DFT results

- orthorhombic Li2AuBr3 (C222): HSE06 theoretical E_g (direct) 3.21 eV, ρ 4.45 g/cm^3
- MgZnGe (P4/nmm): PBE ρ 4.83 g/cm^3, decomposition energy ΔE_d (compound minus competing phases) 38 meV/atom, cohesive energy 2.21 eV/atom, density of states at the Fermi level 0.28 per eV per atom